amorphous oxide of In and Zn in the atomic ratio 1:2, Zn atom (bonded to 5 O; 3.51 Å from the defect) at interstitial H (charge -1; as H on metal; nearest metals Zn at 1.6 Å, In at 1.8 Å, Zn at 2.3 Å, Zn at 3.3 Å and In at 3.4 Å) | DFT (r2SCAN) (remark: not checked against measurements; a learned potential made the glass; usually not the lowest form at this charge; without the cell's charged background, about 0.2 eV higher per unit of positive charge; with the core hole its sign may differ) | initial-state Zn 1s binding-energy shift (relative to its element's mean in the defect-free film) -0.03 eV | initial-state Zn 1s binding-energy shift (relative to the same atom without the defect) 0.07 eV
Au(111) (clean surface), surface Au atom (bonded to 9 Au, and to Si of the adsorbate; 0.1 Å above the adsorbate-free surface's top heavy atom) beside the adsorbed product of the step SiH4 → SiH3* + H*, coverage 0.86 per nm² | r2SCAN+rVV10 (remark: the real surface's full reconstruction is left out; the product may have lower forms) | shortest bond length Au-Au 2.88 Å | longest bond length Au-Au 2.98 Å | bond length Au-Si (to the adsorbate) 2.37 Å
initially bare TiN(100), then modified (added H: 16.8 per nm²), recoil ejection of NH3 from the surface, kick along the outward normal to the group NH3 as a whole, which has 1 N-Ti bond to the surface and whose N lies 0.49 Å below the highest atom, 0.71 nm² cell at 0 K | PBEsol on r2SCAN geometries (remark: not checked against measurements) | frozen-atom removal energy (to take neutral NH3 far away with every atom frozen) 1.57 eV
thermal (non-plasma) ALD process for NiSi2 on Si-terminated NiSi2(111) with sequential bis(ethylcyclopentadienyl)nickel and SiH4 exposures, doses: 10 Pa for 2 s then 100 Pa for 10 s, with 5 s purges | a mean-field microkinetic model on r2SCAN+rVV10//rev-vdW-DF2 (worse than guessing on published processes) (remark: this model missed its lab check; growth from the precursor alone may be false; the model has no sink for the precursor's carbon, so any that stays limits growth; saturation is unsure, as dense layers rebuild the surface; no growth of NiSi2; that may be false, as this functional puts deposition too far uphill) | net Ni growth per cycle (100 °C) 0.00 atoms/nm² | net Si growth per cycle (100 °C) 0.00 atoms/nm²
cubic ZrN [Fm-3m], V_N–Br complex, Br next to 6 Zr and 12 N, including the vacancy's formation, Br taken from HBr with release of H2, removed N referred to the pure element | r2SCAN+rVV10 on rescaled r2SCAN geometries (remark: not checked against measurements) | solution energy (without zero-point energy) 6.90 eV | solution energy (with zero-point energy from r2SCAN) 6.92 eV
4H-SiC, Sc–H defect pair (Sc_Si–H_i), in its lowest form at each charge | DFT (r2SCAN) (remark: not checked against measurements) | relaxation volume (charge 0) 11.0 Å³ | slope of the formation energy with tensile biaxial strain in the (001) plane (charge 0) -328 meV/% | slope of the formation energy with tensile strain under uniaxial stress along [100] (charge 0, minimum over orientations) -140 meV/% | slope of the formation energy with tensile strain under uniaxial stress along [100] (charge 0, maximum over orientations) -127 meV/%
bare RuAl(110), ordered monolayer of the phosphonic acid C6H2F5O3P (R-PO(OH)2 → RPO3H* + ½ H2, R = pentafluorophenyl), 3.99 molecules per nm², 2 per cell | rev-vdW-DF2 (remark: this kind of calculation missed its lab check; r2SCAN+rVV10's magnetism here may be an artefact; such tilts were far too large) | mean tilt of the tails from the surface normal 6 degrees
adsorbed HCN on tetragonal WSi2(112) (Si termination, 12.1 N/nm² preadsorbed), 1.24 nm² cell | RPBE//rev-vdW-DF2 (remark: the same calculation in rev-vdW-DF2 missed its lab check on clean surfaces; the surface itself rearranges; the layer rearranges into a lower form than its reference; the layer has a lower arrangement that the search missed; may include a further rebuilding of the surface) | adsorption energy (negative if bound) -1.41 eV